Simulation summary

CsGdZnTe3 (cesium gadolinium zinc telluride) (P2_1/m, monoclinic) was studied in PBE+U, where its length of lattice vector a equals 4.476 angstrom, its b equals 11.85 angstrom, its cell length c equals 8.949 angstrom and its conventional-cell β equals 104.5 deg.
Within PBE, AlHf2VO8 (aluminum hafnium vanadium oxide) (I-4, tetragonal) (+3.6% (001) biaxial strain) is found to have a mean atomic volume of 11.0 Å^3/atom.